{"formula": "In2ZnSeS3", "sg": "Cm", "xc": "GGA-PBEsol", "energy of formation [eV per atom]": -0.63}
{"formula": "PdCs2H6", "sg": "Fm-3m", "xc": "PET-OMAD-S (machine-learned potential)", "energy of formation [eV per atom]": -0.29}
{"formula": "AuNa3I2", "sg": "I4/mmm", "xc": "GGA-PBEsol", "energy of formation [eV per atom]": -0.90}
{"formula": "NiPtTi2Si2", "sg": "Pmn2_1", "xc": "r²SCAN", "energy of formation [eV per atom]": -0.97}
{"formula": "CsKGa2Pb2", "sg": "P4mm", "xc": "r²SCAN", "energy of formation [eV per atom]": -0.21}
{"formula": "HfSe2IBr", "sg": "C2", "xc": "BEEF-vdW", "energy of formation [eV per atom]": -1.05}
{"formula": "Ta3CN2", "sg": "P-62m", "xc": "WC", "remark": "doubtful: it includes the strain energy of another functional's geometry", "energy of formation [eV per atom]": -1.02}
{"formula": "CdZnSr2O2S2", "sg": "Cm", "xc": "BEEF-vdW", "energy of formation [eV per atom]": -1.83}
{"formula": "GaK4I5", "sg": "I4", "xc": "AM05", "remark": "doubtful: it includes the strain energy of another functional's geometry", "energy of formation [eV per atom]": -1.28}
{"formula": "V4NbHf", "sg": "F-43m", "xc": "HSE", "energy of formation [eV per atom]": 0.01}
{"formula": "InPS3", "sg": "Immm", "xc": "vdW-DF3-opt1", "energy of formation [eV per atom]": -0.36}
{"formula": "AlCu2Rh", "sg": "P4mm", "xc": "GGA-PBEsol", "energy of formation [eV per atom]": -0.37}